Calculated properties

1. alpha-V2O5(010) surface, 17.5 Å slab: PET-MAD-S 1.6 (machine-learned potential) surface energy per unit area 0.73 J/m2